Simulation summary

Calculations on an O atom (neighbours Ga at 1.82 Å (which has 4 O), Zn at 1.86 Å (4 O), Zn at 1.99 Å (3 O); 2.78 Å from the defect) at interstitial H (charge -1; as H on metal; nearest metals Zn at 1.7 Å, Zn at 1.7 Å, Ga at 3.3 Å, Zn at 3.5 Å and In at 3.7 Å) in reduced-density amorphous InGaZnO$_4$ (ρ = 5.53 g cm⁻³) with LAK ΔSCF on r2SCAN geometries (remark: not checked against measurements; a learned potential made the glass; usually not the lowest form at this charge; without the cell's charged background, about 0.2 eV higher per unit of positive charge) yield a core-electron binding energy shift ΔCEBE of O 1s from the O mean in the defect-free film of -0.18 eV.